L10 PdCd
functional: r²SCAN
states at the Fermi level per eV per atom of its element (Pd 4d): 0.11
states at the Fermi level per eV per atom of its element (Cd 4d): 0.007